{"formula": "ordered Hg₀.₈Zn₀.₂Te", "sg": "R3m, no. 160", "xc": "DFT-r2SCAN", "calculated band-gap energy [eV]": 0.00}
{"formula": "AgBa₂Sb", "sg": "Fm3̄m, no. 225", "xc": "DFT-PBEsol", "a [angstrom]": 8.208}
{"formula": "(010)-oriented emplectite BiCuS₂ surface", "case": "film thickness 3.9 Å", "xc": "DFT-PBEsol", "E_vac − E_CBM [eV]": 4.14}
{"formula": "rutile-type zirconia", "case": "neutral O vacancy (VO), 24-atom host supercell, O-rich regime", "xc": "SevenNet-l3i5 (machine-learned potential)", "defect formation energy [eV]": 6.42}